Computed values

## P63/mmc MoSe2(0001) on I41/amd Mg2NF(001)
r2SCAN+rVV10 results
work of separation: 0.49 J/m²
shortest distance across: 2.83 Å
interface dipole: 0.40 eV